First-principles data

slab model of the orthorhombic Pbcn ZrO2 (011) surface (free-standing, 12 cation layers), indices based on a 5.0 × 5.6 × 5.2 Å unit cell, bare surfaces by r2SCAN+rVV10 (remark: not checked against measurements; the Pbcn crystal isn't quite a minimum; the film left that phase as it relaxed, and what it became depends on the search) -> half the slab's total excess 2D stress along the 5.03 Å lattice vector (tensile positive) -7.19 N/m, half the slab's total excess 2D stress perpendicular to the 5.03 Å lattice vector (tensile positive) -1.32 N/m, unsigned excess shear stress τ per film face along the cell's 5.03 Å side 0.01 N/m